Computed values

With r2SCAN+U, we obtain for NiScF6 in R-3 a highest phonon frequency of 657 cm-1, a highest longitudinal phonon frequency at gamma of 657 cm-1, a mean phonon frequency of 291 cm-1, a Debye temperature of the mean phonon frequency of 559 K, a widest phonon gap of 54 cm-1 and a zero point energy of 54.2 meV/atom.
With r2SCAN meta-GGA, we obtain for Pr<sub>2</sub>O<sub>2</sub>S in P-3m1 (remark: 4f levels left out) a calculated band gap of 3.2 eV.
With r2SCAN+rVV10, we obtain for In<sub>4</sub>As<sub>3</sub>P in Pmm2 a percent change of axes for 1 percent of volume (a) of 0.34, a percent change of axes for 1 percent of volume (b) of 0.34 and a percent change of axes for 1 percent of volume (c) of 0.32.
Calculations on MgPd<sub>5</sub>P in P4/mmm with r2SCAN meta-GGA yield a plasma energy (a) of 3.9 eV and a plasma energy (c) of 4.7 eV.